* InGaZnO₄ (space group R3m) doped with 1.4×10²¹ cm⁻³ Mn on 11.1% of the Ga sites, crystalline, Ga and Zn in distinct layers, ordered neutral dopants, lattice constants fixed at pristine r2SCAN values, SOC neglected: r2SCAN meta-GGA (remark: not checked against measurements; the valence band edge is ill-defined) computed average energy of the spin-majority Mn d gap state, referenced to the valence-band maximum 0.17 eV, computed majority-spin in-gap Mn d level, bottom relative to E_VBM 0.11 eV, computed upper band edge of the in-gap Mn d level (majority spin) above the VB edge 0.22 eV, occupation of the in-gap Mn d level in the majority-spin channel 100 %, share on Mn of the majority-spin Mn d level in the gap 51 %